crystal  space group  system  lab value  functional  remark  result
La2Sb  I4/mmm  (100) surface, 9.3 Å film  -  revPBE  doubtful: it includes the strain energy of another functional's geometry  surface energy 0.80 J/m2
rhombohedral Cr2Se3  R-3, #148  neutral O in an interstitial position (O_i), 30-atom cell  -  DFT-LDA  doubtful: the average over energy may be far from the value at the Fermi level itself, and can even change the other way  density of states within about 0.4 eV of the Fermi level 0.327 states/eV per atom
trigonal MoS2Te2W  P3m1, #156  W-site vanadium, 1 in 4  -  r²SCAN+SOC  doubtful: it includes the strain energy of another functional's geometry  substitution energy -0.73 eV
orthorhombic HfO4Zr (010) surface  Pmmn, #59  3.6 Å film  -  GGA-PBE  -  electron affinity 2.48 eV
orthorhombic GeSn  Pmma, #51  neutral Sn monovacancy (V_Sn), 32-atom cell  -  GGA-PBE  -  density of states within about 0.4 eV of the Fermi level 0.270 states/eV per atom
monoclinic S6Se4W5  Cm, #8  atomically thin sheet, 1 layer  -  PET-OMAD-S+D3(BJ) (machine-learned potential)  -  cleavage energy 0.88 J/m2
cubic Au  Fm-3m, #225  neutral vacancy (V_Au), 27-atom cell  -  r²SCAN  doubtful: the k-mesh, or the interpolation on it, may be too coarse  density of states within about 0.4 eV of the Fermi level 0.228 states/eV per atom
cubic AlGaNi2  Fm-3m, #225  -  -  r²SCAN+rVV10  -  density of states within about 0.4 eV of the Fermi level 0.450 states/eV per atom
tetragonal Bi2O2Se (101) surface  I4/mmm, #139  11.0 Å film  -  SevenNet-0 (machine-learned potential)  -  surface energy 0.37 J/m2
thortveitite-type Ge2In2O7 (110) surface  C2/m, #12  5.2 Å film  -  GGA-PBEsol  -  surface energy 0.97 J/m2
AgCuI2  P21/m  sheet, 2 layers  -  rSCAN  -  electron affinity 3.41 eV
tetragonal Mg2N4SiSn  I-4, #82  neutral Sn monovacancy (V_Sn), 32-atom cell, from the pure elements  -  RPBE  doubtful: it includes the strain energy of another functional's geometry  formation energy 6.35 eV
trigonal Ge3Sn  P3m1, #156  Sn-site P (P_Sn), 11.1% P  -  r²SCAN  -  density of states within about 0.4 eV of the Fermi level 0.130 states/eV per atom
triclinic HfO8Si2Sn  P1, #1  -  -  r²SCAN+rVV10  doubtful  hole mass (harmonic mean over directions) 3.284 m_e
NaLiC2  Imm2  -  -  PET-MAD-S 1.6 (machine-learned potential)  -  volume 15.3 Å³/atom
YTaO4  P21  (100) surface, 10.2 Å film  bulk YTaO4 (phase not stated): optical gap 5.0 eV (luminescence excitation spectrum)  GGA-PBE  -  theoretical band gap 3.00 eV